DFT results

hexagonal calcium gallium phosphide (CaGa2P2) (P63/mmc) by r2SCAN -> incompressibility 72 GPa